DFT results

Crystal  Symmetry  Case  Functional  Remark  Result
La8Ru3Pt2  P-1  neutral antisite La on the Ru sublattice (7-fold site), 26-atom supercell, referenced to the pure elements  vdW-DF2  doubtful: it includes the strain energy of another functional's geometry  ΔEf 1.63 eV
Sc4CS3  I4/mmm  (100) surface, film 7.6 angstroms in thickness  HSE06  -  calculated band gap 0.00 eV
ordered Ba0.5Sr1.5Zn  C2/m  -  HSE06  -  mean density of states in a window of roughly ±0.4 eV centred on EF 0.958 states/eV per atom
La2ZnPtO6  R-3  -  vdW-DF3-opt1  -  direction-averaged hole mass mh (harmonic mean) 1.842 m_0